DFT results

PBEsol ΔSCF on HSE06 geometries run on 4H-SiC(1-100) with an overlayer of SiO2, Si atom (bonded to 3 C at 1.89 to 1.97 Å and 1 Si at 2.59 Å; 1.9 Å from the defect's centre; 1.9 Å into the 4H-SiC from the interface) at a C vacancy (charge -2; 3.7 Å into the 4H-SiC from the interface) in a stack (remark: atoms' shifts narrowly missed their lab check; one small model of the interface; the frozen core made Si's shifts 12% too large in test molecules) finished: core-level Si 2p binding-energy shift (relative to the same atom without the defect) = -1.83 eV, initial-state part of the Si 2p shift (relative to the same atom without the defect) = -1.48 eV, final-state (screening) part of the Si 2p shift (relative to the same atom without the defect) = -0.35 eV
ωB97X-D3(BJ) run on reactant complex of the gas-phase protolysis MoH2(EtCp)2 + CH3OH → MoH2(CH3O)(EtCp) + EtCpH, singlet; EtCpH: 1-ethylcyclopentadiene finished: entropy at 298 K and 1 bar relative to the separated reactants = -145.6 J/(mol K), total Hirshfeld charge on the first reactant's atoms = 0.08 e